Calculated properties

Formula  Symmetry  System  Functional  Remark  Result
rubidium hydroxide  Cmcm, no. 63  (001) plane strained biaxially by -2%  revPBE  doubtful: it relaxed to a cell whose proportions differ from the given one's by over 8%; without LO-TO splitting  highest-frequency Γ mode without LO–TO splitting 3607 cm^-1
delta-AuSn  -  -  PBEsol  -  lowest zone-center optical phonon frequency (negative if imaginary) 53.68 cm^-1
Cd3ZnSeTe3  R3m  at 1.5 GPa  LDA  -  hole effective mass mh* harmonically averaged over directions 0.163 m_e
zinc-blende CdTe  F-43m  -  MS2  doubtful: it includes the strain energy of another functional's geometry  energy relative to wurtzite -3.18 meV/atom